DFT results

We ran HSE06 on a slab model of the (101̄0) surface of Hf6 Sn2 Zn1 (roughly 13 angstroms thick, using the ordered phase's crystallographic axes, outermost tin atoms replaced by antimony) and found that its work function φ is 3.9 eV.

When a copper-on-silicon substitution in scheelite-type ZrSiO₄ (1/4 substitution) is calculated with r2SCAN, the length of lattice vector a is 4.798 Å, the c is 10.48 Å, the average distance from the dopant site to its 4 nearest neighbors is 1.850 Å and the ΔV_atom/V_atom is 1.885 %.